| Crystal | Theory | Remark | Activation energy for migration of the Pd–vacancy pair on Ir sites along [1-10] [eV] | Activation energy for migration of the Pd–vacancy pair on Ir sites along [33-2] [eV] |
|---|---|---|---|---|
| Pd diffusion along the Σ11 (113)[1-10] symmetric tilt grain boundary in fcc Ir | PBEsol | the same calculation in r2SCAN missed its lab check | 1.44 | 2.61 |